Formula, Symmetry, Case, Method, Remark, Result
gas-phase reaction PMe2(NMe2) → PMe2 + NMe2, -, -, ωB97M-V//PBE0-D3(BJ), not checked against measurements, "bond dissociation energy at 298 K (as an enthalpy) 295.2 kJ/mol; free energy change ΔG for the reaction at 298 K, 1 bar 239 kJ/mol; free energy change ΔG for the reaction at 500 K, 1 bar 202 kJ/mol; free energy change ΔG for the reaction at 700 K, 1 bar 165 kJ/mol"
wurtzite zinc(II) oxide, P63mc, "Bi-on-Zn substitution (BiZn), charge +3, atom: Bi with 5 O at 2.06 to 2.25 Å, part of the defect", r2SCAN, -, ground-state Bader charge of Bi 2.32 e
gaseous MoO2Cl2(SMe2), -, name: dichloro(dimethyl sulfide)dioxomolybdenum, binary-encounter-Bethe (BEB) theory on Hartree-Fock orbitals with an ωB97M-V threshold, not checked against measurements; Hartree-Fock's electronic state may differ from DFT's, electron-impact TICS at 12 eV 0.281 Å²; electron-impact TICS at 15 eV 1.84 Å²; electron-impact TICS at 20 eV 6.18 Å²; electron-impact TICS at 30 eV 12.9 Å²; electron-impact TICS at 50 eV 18.8 Å²; electron-impact TICS at 70 eV 20.4 Å²
the gas-phase dissociative electron attachment e⁻ + ZrBr → Zr + Br⁻, -, -, ωB97M-V//ωB97X-D3(BJ), not checked against measurements; a ground state's spin is unsure; an atom's spin-orbit lowering may be too small, "Eth (thermochemical, 0 K) 0.67 eV"
the gas-phase reaction ZnH(NHtBu) → Zn + tBuNH2, -, -, CCSD(T)//PBE0-D3(BJ), not checked against measurements, enthalpy of activation at 298 K (one step) 250.3 kJ/mol
aqueous half-reaction [RuOF5]⁻ + 2 H⁺ + 2 e⁻ ⇌ [RuF5(H2O)]⁻, -, -, PBE0-D3(BJ)/SMD//B3LYP-D4 with 12 explicit outer waters, "the method's mean absolute error on like measurements is 0.19 V; a closed shell was kept, though an open one is lower", E° vs SHE 2.04 V
gas-phase reaction Cr(CO)5(NH3) → Cr(CO)5 + NH3, -, -, ωB97M-V//PBE0-D3(BJ), this method missed its lab check, "bond dissociation energy at 298 K (as an enthalpy) 112.0 kJ/mol; free energy change ΔG for the reaction at 298 K, 1 bar 68 kJ/mol; free energy change ΔG for the reaction at 500 K, 1 bar 37 kJ/mol; free energy change ΔG for the reaction at 700 K, 1 bar 7 kJ/mol"
the reaction C2H4* → 2 CH2* on Si-terminated TiSi(210) (axes b < c < a), -, -, harmonic transition-state theory on rev-vdW-DF2, this method missed its lab check on barriers, "lg(k_fwd/s⁻¹) at 200 °C 1.9; lg(k_fwd/s⁻¹) at 300 °C 3.8; lg(k_fwd/s⁻¹) at 400 °C 5.2; log10(k_rev/s⁻¹) at 300 °C, per site at unit coverages 0.3; log₁₀ of the surface reaction probability per collision from the gas phase at 300 °C -6.2"
gas-phase dissociative ionization e⁻ + SnH2(NMe2) → SnH2⁺ (as loosely held pieces) + NMe2 + 2 e⁻, -, -, B2GP-PLYP-D3(BJ)//ωB97X-D3(BJ), not checked against measurements, "Eth (thermochemical, 0 K) 9.26 eV"
Ta at the coincidence interface of Cu(111) with Ru(0001), -, "one solute atom per 0.72 nm², matched at 13:12 surface cells, rotated by 16.1°, Ru strained by -2.7% and -2.7%", PBEsol, "not checked against measurements; an idealized interface, with no sites tried inside the Ru", "minimum segregation energy over all sites, relative to a substitutional site in bulk Cu (negative if bound) -1.18 eV"
diamond-cubic Ge, Fd-3m, "Se on Ge's site, neutral, 1e20 defects/cm³", r²SCAN + T-matrix and Boltzmann transport, "this method missed its lab check; rough, as its electronic state depends on the k-points; sensitive to a small gap between the defect's levels", avg. phonon-defect relaxation rate 1/τ_def (f = 0.5 THz) 0.11 ns⁻¹; avg. phonon-defect relaxation rate 1/τ_def (f = 1 THz) 2.1 ns⁻¹; avg. phonon-defect relaxation rate 1/τ_def (f = 1.5 THz) 19 ns⁻¹; avg. phonon-defect relaxation rate 1/τ_def (f = 2 THz) 69 ns⁻¹; avg. phonon-defect relaxation rate 1/τ_def (f = 3 THz) 36 ns⁻¹; avg. phonon-defect relaxation rate 1/τ_def (f = 4 THz) 30 ns⁻¹
gas-phase reaction ZnCl(NHiPr) → ZnCl(NH2) + propene, -, -, CCSD(T)//PBE0-D3(BJ), not checked against measurements, "reaction enthalpy change, ΔH_rxn (298 K) 68.2 kJ/mol"
"CCH2CH2CCCH2CHC* on O-precovered Ir(211), 3.7 O nm⁻²", -, lateral cell area: 1.09 nm², r²SCAN+rVV10//rev-vdW-DF2, "the same calculation in rev-vdW-DF2 missed its lab check on clean surfaces; the layer rearranges into a higher form than its reference, and a lower one may exist", formation energy w.r.t. CH4(g) + H2(g) 8.29 eV; weakening of adsorption relative to the clean surface (positive if weaker) 1.61 eV
H-covered GaN(000-1), -, "neutral Si atom on Ga's site, H on three top atoms in four, 1.05 nm² cell", r²SCAN+rVV10, the polar slab has an unscreened field, mean length of the Si atom's bonds to the host (in the fourth atomic layer) 1.78 Å; mean distance from silicon in the sixth atomic layer to its bonded host neighbours 1.78 Å
reaction Mo(N(CH3)2)4(NH2)* → Mo(N(CH3)2)3(NH2)* + N(CH3)2* on Mo/N-terminated β-Mo2N(001), -, -, optB88-vdW//rev-vdW-DF2, this method puts whole depositions too far uphill, "energy change of the surface reaction, each species adsorbed on its own -1.02 eV"
"Si0.5Ge0.5(100)-(2×1) surface, each dimer atom capped by one Cl", -, "etch step (*Si)SiCl3 + HCl(g) → *SiH + SiCl4(g) (HCl breaking the last Si-Si back bond; once the site has reacted with 2 HCl), A = 1.22 nm² per surface cell", transition-state theory on r²SCAN+rVV10, this method missed its lab check on barriers; a higher saddle may lie on the way; a lower path may exist; includes the strain of a crowded layer; one random arrangement of the alloy, "log10 of the rate of passing over the activation barrier in s⁻¹ per available site, gas reactant at 1 Torr, 25 °C -25.9; log10 of the rate of passing over the activation barrier in s⁻¹ per available site, gas reactant at 1 Torr, 250 °C -13.6; log10 of the rate of passing over the activation barrier in s⁻¹ per available site, gas reactant at 1 Torr, 600 °C -6.8; log10 of the first-order rate constant in s⁻¹ for reaction of the adsorbed reactant at 25 °C -19.7; log10 of the first-order rate constant in s⁻¹ for reaction of the adsorbed reactant at 250 °C -6.4"
a free-standing (100) film of 8 cation layers cut from tetragonal (P42/nmc) HfO2, -, "indexed on a 3.6 × 3.6 × 5.2 Å cell, with 3 H2O taken up on each face per 37 Å² cell", r²SCAN+rVV10, not checked against measurements; it may have no barrier to the lower form; only metastable, average cation Bader charge in cation layer 1 from the surface (averaged over both surfaces) 2.64 e; average cation Bader charge in cation layer 2 from the surface (averaged over both surfaces) 2.68 e; average cation Bader charge in cation layer 3 from the surface (averaged over both surfaces) 2.67 e; average cation Bader charge in cation layer 4 from the surface (averaged over both surfaces) 2.68 e
layer of Sc adatoms on the (111) surface of Al3Sc with mixed Al-Sc termination, -, lateral cell area: 1.16 nm², rev-vdW-DF2, -, work function at a coverage of 0.9 per nm² 3.62 eV; average Bader charge per adsorbate at a coverage of 0.9 nm⁻² 0.86 e; work function at a coverage of 8.6 per nm² 3.63 eV; average Bader charge per adsorbate at a coverage of 8.6 nm⁻² 0.48 e; work function at a coverage of 10.3 per nm² 3.72 eV; average Bader charge per adsorbate at a coverage of 10.3 nm⁻² 0.38 e
amorphous organosilicate dielectric (SiCOH) with a CH2 bridge fraction of 0.25 (model composition Si32C16O48H32), -, "reaction Si-O + H2 → Si-H + H-O of one molecule with one Si-O bond, state: reactant complex, site: one bond picked for low ETS, r = 1.63 Å, attacked Si coordination: 3 O + 1 C, leaving O coordination: 2 Si at 127° to the bond", r²SCAN+rVV10, the glass is a bond-switching model, Bader effective charge of the Si being attacked 3.15 e; Bader charge of the leaving oxygen -1.63 e; Bader charge q of the attacking H from the incoming molecule 0.02 e; atoms-in-molecules (AIM) net charge of the transferred hydrogen -0.02 e
antiparallel ZrSe2 bilayer at the midpoint of the sliding path from AbC AcB to AbC BaC, -, "compressed along the stacking direction at 4 GPa, stacking written bottom first, anions in caps", r²SCAN+rVV10, not checked against measurements, enthalpy difference ΔH with respect to the AbC AcB stacking order 37.03 meV per unit cell; d_int (distance between the layers' facing atomic planes) 2.853 Å
antipolar orthorhombic (Pbca) HfO2 with Sr on 3.12% of the cation sites and compensating vacancies on 1.56% of the O sites, -, "clamped to the polar phase's (111) plane at +1% biaxial strain, in its own lowest orientation, one quasi-random Hf31SrO63 cell", HSE06 on r²SCAN+rVV10 geometries, not checked against measurements, energy relative to the polar orthorhombic Pca2_1 film -11.2 meV per formula unit
ion-pair production in the gas phase (e + SiFI → SiI⁺ + F⁻ + e), -, -, ωB97M-V//ωB97X-D3(BJ), not checked against measurements, "Eth (thermochemical, 0 K) 9.97 eV"
a-In–Ga–Zn–O with cation ratio In:Ga:Zn = 1:4:1, -, "Ga atom (bonded to 4 O; 3.77 Å from the defect) at an O vacancy holding one H (charge +1; as H on metal; the missing O was bonded to 1 In and 2 Ga; nearest metals Ga at 1.9 Å, In at 2.5 Å, Ga at 2.9 Å, Ga at 2.9 Å and Ga at 3.3 Å)", HSE06 on r²SCAN geometries, "such values missed their lab check; a learned potential made the glass; the sign means little, as η is near 1", nuclear quadrupole coupling constant C_Q of ⁷¹Ga -16.7 MHz
rhodium metal, Fm-3m, "C hopping between interstitial positions, CH4/H2 atmosphere at 1 bar per gas, treated as a dilute solid solution with no compound precipitation", PBEsol + harmonic transition-state theory on rescaled r²SCAN geometries and vibrations, the same calculation in r2SCAN missed its lab check on diffusivities, log10 permeability in atoms/(m·s) at 100 °C -22.4; log10 permeability in atoms/(m·s) at 400 °C 0.0; log10 permeability in atoms/(m·s) at 800 °C 10.7
gas-phase dissociative electron attachment e⁻ + BHEt → BH⁻ + C2H5, -, -, ωB97M-V//ωB97X-D3(BJ), not checked against measurements, "Eth (thermochemical, 0 K) 3.26 eV"
wurtzite GaN, P63mc, "interstitial Fe, charge +1, spin 3/2, about C3v symmetry, nucleus: Ga with 4 N at 1.86 to 2.09 Å and 1 Fe at 2.29 Å, 2.29 Å from the atom with the most spin, mean of 3 alike", DD-PBE0 on HSE06 geometries, -, e²qQ/h for ⁶⁹Ga -48.9 MHz; Voronoi atomic spin population ρ -0.007 electrons
copper dialuminide, I4/mcm, Co-on-Al substitution (CoAl), r2SCAN, not checked against measurements; it's magnetic in only some functionals, "E_f − E_f,min for Co sites, Cu-rich limit bounded by zero native defect formation energy 0.77 eV; E_f − E_f,min for Co sites, Al-rich limit bounded by zero native defect formation energy 2.11 eV; formation energy above that of the most favorable Co site, for chemical potentials at the middle of their allowed range 1.44 eV"
the gas-phase reaction IrF4 → IrF3 + F, -, -, a collision-limit estimate on ωB97M-V//PBE0-D3(BJ), not checked against measurements, log10 of the upper-bound first-order rate constant (s⁻¹) in the high-pressure limit at 200 °C -23.3; log10 of the upper-bound first-order rate constant (s⁻¹) in the high-pressure limit at 300 °C -16.2; log10 of the upper-bound first-order rate constant (s⁻¹) in the high-pressure limit at 400 °C -11.2
"NH2 adsorbed on bare NiSi(010), in the setting Pnma, whose b is the shortest axis", -, "coverage 0.89 per nm², intact", RPBE, "the thin slab distorts; the surface is metastable, as it has a lower form", shortest N_ads–Si_surf bond distance 1.74 Å
pseudomorphic W on Al(111), -, -, rev-vdW-DF2, the same calculation in r2SCAN+rVV10 missed its lab check on wetting, "formation energy per atom of monolayer 1 relative to the unstrained bulk metal (negative = wetting) 1.22 eV; layer-resolved formation energy per atom, ML 2, relative to unstrained bulk metal 0.18 eV; layer-resolved formation energy per atom, ML 3, relative to unstrained bulk metal 0.40 eV; areal energy cost of depositing the first monolayer from the bulk metal (negative if favorable) 2.77 J/m^2; first-layer binding energy per atom with respect to isolated gas-phase atoms (positive if bound) 7.51 eV; ΔE_bury per atom (first ML beneath one substrate layer) -1.05 eV"
the aqueous cleavage of the Si-Si bond of SiH3-SiH3 (a cluster model of silicon) by HF2⁻, -, "3 further explicit waters, etchant at 1 mol/L, associative path", PBE0-D3(BJ)/SMD//B3LYP-D4, "this method missed its lab check; no saddle was found, so a constrained structure stands in for it; in ωB97M-V/SMD it lies below a neighboring minimum, so is no barrier from that side", G(TS2) − G(separated reactants) for the Si–Si bond-breaking step at 25 °C 98.3 kJ/mol
dissociation of surface-bound cyclo[CH(SiCl2)CHCHCHCH] into cyclo[CH(SiCl)CHCHCHCH]* and Cl* on CoSi2(111) terminated by Si, -, -, harmonic transition-state theory on optB88-vdW//rev-vdW-DF2, the same calculation in rev-vdW-DF2 missed its lab check on barriers, "lg(k_fwd/s⁻¹) at 200 °C 9.8; lg(k_fwd/s⁻¹) at 300 °C 10.4; lg(k_fwd/s⁻¹) at 400 °C 10.8; log10(k_rev/s⁻¹) at 300 °C, per site at unit coverages 10.7"